Computed values

amorphous InGaZnO4, O atom (bonded to 1 In, 1 Ga and 1 Zn at 1.79 to 2.14 Å), defect-free, quenched sample 5 / r²SCAN (remark: such values missed their lab check; a learned potential made the glass) / quadrupole coupling C_Q of ¹⁷O: 5.50 MHz / field-gradient asymmetry η: 0.65